DFT results

EAM (force field) gives W$_3$Fe [R$\bar{3}$m] a VRH shear modulus G of 126.7 GPa, a Hill-averaged Young's modulus of 326.0 GPa, a Poisson's ratio from the Hill-averaged bulk and shear moduli of 0.287, a v$_L$ (polycrystal) of 5.002 km/s, a transverse acoustic velocity v$_T$ in polycrystalline form of 2.734 km/s and an elastic Debye temperature θ$_D$ of 369.0 K. DFT (r2SCAN) gives LiBaSrO6I [R3] (remark: doubtful: the cell is unstable against strain in DFT) a VRH shear modulus G of 52.65 GPa, a Hill-averaged Young's modulus of 132.6 GPa, a Poisson's ratio from the Hill-averaged bulk and shear moduli of 0.259, a v$_L$ (polycrystal) of 5.296 km/s, a transverse acoustic velocity v$_T$ in polycrystalline form of 3.021 km/s and an elastic Debye temperature θ$_D$ of 424.1 K. PET-OMAD-S (machine-learned potential) gives InAu2Sb [R-3m] a VRH shear modulus G of 13.39 GPa, a Hill-averaged Young's modulus of 38.07 GPa, an elastic stiffness c11 of 125.9 GPa, an elastic stiffness c12 of 72.82 GPa, an elastic stiffness c13 of 70.64 GPa and an elastic stiffness c33 of 80.60 GPa. MACE-MPA-0 (machine-learned potential) gives OsAgO4 [I-4] (remark: doubtful: it relaxed to a cell whose proportions differ from the given one's by over 8%) a VRH shear modulus G of 3.85 GPa, a Hill-averaged Young's modulus of 10.42 GPa, an elastic stiffness c11 of 22.14 GPa, an elastic stiffness c12 of 9.99 GPa, an elastic stiffness c13 of 9.40 GPa and an elastic stiffness c33 of 11.42 GPa. PET-OMat-S (machine-learned potential) gives Ta$_5$Pt [Cmmm] a VRH shear modulus G of 62.07 GPa, a Hill-averaged Young's modulus of 169.1 GPa, a Poisson's ratio from the Hill-averaged bulk and shear moduli of 0.362, a v$_L$ (polycrystal) of 4.080 km/s, a transverse acoustic velocity v$_T$ in polycrystalline form of 1.898 km/s and an elastic Debye temperature θ$_D$ of 244.3 K. PET-OMAD-S (machine-learned potential) gives IrSnTe$_4$ [C2/m] a VRH shear modulus G of 25.31 GPa, a Hill-averaged Young's modulus of 66.16 GPa, a Poisson's ratio from the Hill-averaged bulk and shear moduli of 0.307, a v$_L$ (polycrystal) of 3.272 km/s, a transverse acoustic velocity v$_T$ in polycrystalline form of 1.726 km/s and an elastic Debye temperature θ$_D$ of 192.1 K. SevenNet-0 (machine-learned potential) gives NaZnAsO$_4$ (sodium zinc arsenate) [I$\bar{4}$] a VRH shear modulus G of 16.30 GPa, a Hill-averaged Young's modulus of 43.68 GPa, an elastic stiffness c11 of 70.50 GPa, an elastic stiffness c12 of 32.05 GPa, an elastic stiffness c13 of 38.46 GPa and an elastic stiffness c33 of 53.04 GPa. MACE-MPA-0 (machine-learned potential) predicts that YCoAl$_5$ [P4/mmm] has a VRH shear modulus G of 77.95 GPa, a Hill-averaged Young's modulus of 187.6 GPa, an elastic stiffness c11 of 204.3 GPa, an elastic stiffness c12 of 49.31 GPa, an elastic stiffness c13 of 59.35 GPa and an elastic stiffness c33 of 203.2 GPa. PET-OMat-S (machine-learned potential) gives LaCuSb [P6$_3$/mmc] a VRH shear modulus G of 42.82 GPa, a Hill-averaged Young's modulus of 107.3 GPa, an elastic stiffness c11 of 139.6 GPa, an elastic stiffness c12 of 52.40 GPa, an elastic stiffness c13 of 48.52 GPa and an elastic stiffness c33 of 89.77 GPa. PET-MAD-S 1.6 (machine-learned potential) predicts that Cs$_2$AgCl [Cmcm] has a VRH shear modulus G of 7.23 GPa, a Hill-averaged Young's modulus of 18.27 GPa, a Poisson's ratio from the Hill-averaged bulk and shear moduli of 0.264, a v$_L$ (polycrystal) of 2.405 km/s, a transverse acoustic velocity v$_T$ in polycrystalline form of 1.362 km/s and an elastic Debye temperature θ$_D$ of 128.1 K. DFT (PBEsol) gives BiSeO [I4/mmm] a VRH shear modulus G of 19.40 GPa, a Hill-averaged Young's modulus of 53.75 GPa, an elastic stiffness c11 of 132.4 GPa, an elastic stiffness c12 of 78.79 GPa and an elastic stiffness c13 of 43.71 GPa. DFT (PBEsol) predicts that CuHg$_2$GaS$_4$ [I$\bar{4}$2m] has a VRH shear modulus G of 23.37 GPa, a Hill-averaged Young's modulus of 63.23 GPa, an elastic stiffness c11 of 87.88 GPa, an elastic stiffness c12 of 60.14 GPa, an elastic stiffness c13 of 63.37 GPa and an elastic stiffness c33 of 96.00 GPa. MACE-MPA-0 (machine-learned potential) predicts that Pd$_5$SiAs [P4/mmm] has a VRH shear modulus G of 55.77 GPa, a Hill-averaged Young's modulus of 149.8 GPa, an elastic stiffness c11 of 205.4 GPa, an elastic stiffness c12 of 124.8 GPa, an elastic stiffness c13 of 139.8 GPa and an elastic stiffness c33 of 221.4 GPa. PET-OMat-S (machine-learned potential) predicts that Sr2Ag3In [Cm] has a VRH shear modulus G of 9.61 GPa, a Hill-averaged Young's modulus of 26.55 GPa, a Poisson's ratio from the Hill-averaged bulk and shear moduli of 0.382, a v$_L$ (polycrystal) of 2.844 km/s, a transverse acoustic velocity v$_T$ in polycrystalline form of 1.244 km/s and an elastic Debye temperature θ$_D$ of 138.8 K. PET-OMat-S (machine-learned potential) gives Ti$_5$MoAu$_2$ [P$\bar{4}$m2] a VRH shear modulus G of 68.42 GPa, a Hill-averaged Young's modulus of 178.2 GPa, an elastic stiffness c11 of 255.5 GPa, an elastic stiffness c12 of 88.16 GPa, an elastic stiffness c13 of 93.62 GPa and an elastic stiffness c33 of 293.9 GPa. DFT (PBEsol) gives Cs$_5$HBr$_4$ [C2/m] a VRH shear modulus G of 5.59 GPa, a Hill-averaged Young's modulus of 14.30 GPa, a highest phonon frequency at q = 0 for the cell used in the calculation of 443.5 1/cm, a Poisson's ratio from the Hill-averaged bulk and shear moduli of 0.279, a v$_L$ (polycrystal) of 2.208 km/s and a transverse acoustic velocity v$_T$ in polycrystalline form of 1.221 km/s. DFT (PBEsol) gives Mg$_5$NiO$_6$ [C2/m] a VRH shear modulus G of 119.7 GPa, a Hill-averaged Young's modulus of 289.6 GPa, a highest spin moment of any atom of 1.550 μB, a Poisson's ratio from the Hill-averaged bulk and shear moduli of 0.210, a v$_L$ (polycrystal) of 8.881 km/s and a transverse acoustic velocity v$_T$ in polycrystalline form of 5.382 km/s. PET-MAD-S 1.6 (machine-learned potential) gives InPbI$_2$Br [Cm] a VRH shear modulus G of 5.34 GPa, a Hill-averaged Young's modulus of 13.38 GPa, a Poisson's ratio from the Hill-averaged bulk and shear moduli of 0.253, a v$_L$ (polycrystal) of 1.764 km/s, a transverse acoustic velocity v$_T$ in polycrystalline form of 1.015 km/s and an elastic Debye temperature θ$_D$ of 96.53 K. MACE-MPA-0 (machine-learned potential) predicts that Mg$_2$Sc$_6$O [Fm$\bar{3}$m] has a VRH shear modulus G of 31.41 GPa, a Hill-averaged Young's modulus of 82.13 GPa, an elastic stiffness c11 of 86.48 GPa, an elastic stiffness c12 of 63.25 GPa, an elastic stiffness c44 of 59.53 GPa and a Poisson's ratio from the Hill-averaged bulk and shear moduli of 0.307. MACE-MPA-0 (machine-learned potential) predicts that InGaBP3 [P3m1] has a VRH shear modulus G of 33.00 GPa, a Hill-averaged Young's modulus of 86.63 GPa, an elastic stiffness c11 of 110.3 GPa, an elastic stiffness c12 of 49.02 GPa, an elastic stiffness c13 of 54.08 GPa and an elastic stiffness c33 of 174.9 GPa. DFT (PBEsol) gives Cs$_3$Au$_2$I [Immm] a VRH shear modulus G of 4.42 GPa, a Hill-averaged Young's modulus of 11.53 GPa, a Poisson's ratio from the Hill-averaged bulk and shear moduli of 0.304, a v$_L$ (polycrystal) of 1.740 km/s and a transverse acoustic velocity v$_T$ in polycrystalline form of 0.923 km/s. hybrid DFT (HSE06) gives CdAlInO$_4$ [Imma] a VRH shear modulus G of 65.27 GPa, a Hill-averaged Young's modulus of 172.9 GPa, a highest phonon frequency at q = 0 for the cell used in the calculation of 679.6 1/cm, a formation energy referenced to the Fd$\bar{3}$m phases of CdAl$_2$O$_4$ and CdIn$_2$O$_4$ of 36.74 meV/atom, a Poisson's ratio from the Hill-averaged bulk and shear moduli of 0.324 and a v$_L$ (polycrystal) of 6.331 km/s. DFT (PBEsol) gives In2GaAsSb2 [I-4m2] a VRH shear modulus G of 25.13 GPa, a Hill-averaged Young's modulus of 64.44 GPa, an elastic stiffness c11 of 86.94 GPa, an elastic stiffness c12 of 22.69 GPa, an elastic stiffness c13 of 37.82 GPa and an elastic stiffness c33 of 72.89 GPa. DFT (PBEsol) predicts that Pt$_2$P$_3$N [P2$_1$] has a VRH shear modulus G of 107.8 GPa, a Hill-averaged Young's modulus of 273.6 GPa, a highest phonon frequency at q = 0 for the cell used in the calculation of 686.5 1/cm, a formation energy referenced to the Pa$\bar{3}$ phases of PtN$_2$ and PtP$_2$ of 85.42 meV/atom, a Poisson's ratio from the Hill-averaged bulk and shear moduli of 0.270 and a v$_L$ (polycrystal) of 5.882 km/s.